Computed values

rev-vdW-DF2//r²SCAN+rVV10 run on atomic O adsorbed on amorphous Al2O3 with 7.2 F per nm², areal density of adsorbates: 0.90 nm⁻² (remark: not checked against measurements; one small patch, and a learned potential made the glass; the surface is metastable, as it has a lower form; a bond of the surface opens) finished: adsorption energy (negative if bound) = -2.48 eV, adsorption energy (against half a free O2 molecule) = 0.61 eV
r²SCAN+rVV10 run on Mo(110) slab with a p(2×1) array of O adatoms in threefold-coordinated hollows (½ monolayer), C atom (in C9H17N2Zr; bonded to H, 2 C and Zr; one of 5 alike) of reacted ZrCp(NMe2)3 (split into C9H17N2Zr (on Mo and O) and C2H6N (on Mo)), adsorbed at an areal density of 0.89/nm² (remark: other products may be lower) finished: bond length C-H = 1.08 Å, shortest bond length C-C = 1.41 Å, longest bond length C-C = 1.42 Å, bond length C-Zr = 2.53 Å, height above the adsorbate-free surface's top heavy atom = 2.7 Å